When Co1 Ir3 Ru2 [Amm2, orthorhombic] is calculated with GGA-PBEsol, the longest Ir–X distance (X = first-shell neighbor) is 2.754 Å.